DFT results

Formula	Space group	Case	Method	Remark	E_form [eV]
TlGaO₂ (thallium gallium oxide)	Ima2	neutral Ar interstitial, 32-atom cell, from the pure elements	r2SCAN+rVV10	-	3.94
Pt₅SSe₈Te	P3m1	neutral Pt vacancy (site 1 of 5), 45-atom cell, from the pure elements	PET-MAD-S 1.6 (machine-learned potential)	doubtful: it includes the strain energy of another functional's geometry	3.50